Computed values

* atomic hydrogen on W(100), lowest-energy site at a coverage of 1.2 H/nm²: rev-vdW-DF2 ν_min(H) (lowest of 3 modes, fixed host) 455 cm⁻¹, intermediate frequency among the three frozen-host vibrational modes of the hydrogen atom 1112 cm⁻¹, highest of the three vibrational frequencies of H (host atoms fixed) 1270 cm⁻¹
* transition state for inward diffusion of H at Ti₅Si₃(0001) with mixed Si/Ti termination, H at 2.1 at./nm², between its strongest binding sites on the surface and within 2.15 Å below it: rev-vdW-DF2 frequency ν of the softer of the two H vibrations perpendicular to the diffusion path, host held fixed 1015 cm⁻¹, ν⊥(H) (higher of two modes perpendicular to the path, fixed host) 1023 cm⁻¹
* transition state for H penetration into the Si-terminated ZrSi₂(021) surface, axes c < a < b, 1.6 H atoms/nm², between its most stable site on the surface and that up to 2.58 Å deep: rev-vdW-DF2 frequency ν of the softer of the two H vibrations perpendicular to the diffusion path, host held fixed 1246 cm⁻¹, ν⊥(H) (higher of two modes perpendicular to the path, fixed host) 1421 cm⁻¹
* interstitial H in the Pt(111) subsurface, least tightly bound of 5 adsorbed H per cell (10.6 per nm²), incorporated at its most favorable site 2.15 to 4.3 Å into the slab, with the others kept on the surface: rev-vdW-DF2 ν_min(H) (lowest of 3 modes, fixed host) 927 cm⁻¹, intermediate frequency among the three frozen-host vibrational modes of the hydrogen atom 931 cm⁻¹, highest of the three vibrational frequencies of H (host atoms fixed) 945 cm⁻¹
* an extra H atom in amorphous TaC, in one cell, at the most stable site, with nearby atoms Ta 1.97, Ta 2.02, Ta 2.03 Å away: r²SCAN (remark: a learned potential made the glass) hydrogen vibrational wavenumber in the fixed host (lowest of three modes) 819 cm⁻¹, partial-Hessian vibrational frequency (only the H atom displaced, middle of three modes) 1161 cm⁻¹, highest of the three H vibrational frequencies with host atoms fixed 1190 cm⁻¹
* the transition state for diffusion of H into the Al-terminated Al3Ti(110) surface, 1.4 H atoms/nm², between its most stable site up to 2.15 Å deep and that 2.15 to 5 Å deep: rev-vdW-DF2 frequency ν of the softer of the two H vibrations perpendicular to the diffusion path, host held fixed 1035 cm⁻¹, ν⊥(H) (higher of two modes perpendicular to the path, fixed host) 1434 cm⁻¹